Calculated properties

Calculations on rubidium magnesium rhodium chloride (RbMgRhCl6) (P312, trigonal) with SevenNet-0 (machine-learned potential) yield an E_form of -1.45 eV/atom.
With MS-PBEl, we obtain for magnesium silicide (Mg3Si2) (P4_32_12, tetragonal) (remark: doubtful: it includes the strain energy of another functional's geometry) an E_form of 0.02 eV/atom.
Calculations on Co2ZnSi (P4/mmm) with DFT-HSE06 (remark: doubtful: it includes the strain energy of another functional's geometry) yield an E_form of -0.12 eV/atom.
Calculations on MoRu2 intermetallic (P6_3/mmc, hexagonal) with MACE-MPA-0 (machine-learned potential) yield an E_form of 0.06 eV/atom.